Si6GeSn5 (No. 8) by AM05 => N(E) within ~0.4 eV of E_F 0.120 states/eV per atom
W2Mo2Co (Cm), (010) surface, 9.4 Å film by BEEF-vdW (remark: doubtful: it includes the strain energy of another functional's geometry) => surface energy σ 3.1 J m-2
inverse trirutile Cr2WO6 (No. 136), neutral W-on-Cr antisite defect (WCr), 36-atom host supercell by DFT-PBEsol (remark: not the ground state; doubtful: the moment doesn't fit the electron count, so bands are partly filled on this k-mesh) => N(E) within ~0.4 eV of E_F 0.249 states/eV per atom, degree of spin polarisation around E_F -3.21 %, total spin magnetic moment of the cell 20.42 Bohr magnetons, maximum atom-resolved spin moment 2.460 Bohr magnetons
Ir2Pt (No. 164), (0001) slab, 6.7 Å thin film by r2SCAN+SOC => workfunction 5.6 eV
CdIn2O4 (I41/amd), Cu substituting for Cd, 1 in 4 by hybrid DFT (HSE06) => theoretical widest band gap in the vicinity of the Fermi level 2.403 eV, theoretical ε(lowest unoccupied) − ε(highest occupied) 2.403 eV, total spin magnetic moment of the cell 1 Bohr magnetons, maximum atom-resolved spin moment 0.815 Bohr magnetons
Fe2Si8As3P5 (P1) by hybrid DFT (HSE06) => strong-absorption onset (α = 10 μm⁻¹) 2.651 eV, reflectance at 589 nm 37.78 %, refractive index at 589 nm 4.190, 589 nm extinction coefficient 0.006, refractive index at 193 nm 2.206, 193 nm extinction coefficient 3.403
SnSi2Ge3 (No. 115), Bi-on-Ge substitution (BiGe) (site 2 of 4), 1 in every 12 substituted by DFT-PBEsol => theoretical ε(lowest unoccupied) − ε(highest occupied) 0.000 eV
Rh5CoAl4 (No. 123), (110) slab, 8.3 Å thin film by vdW-DF => N(E) within ~0.2 eV of E_F 0.684 states/eV per atom, degree of spin polarisation around E_F -30.34 %, maximum atom-resolved spin moment 2.018 Bohr magnetons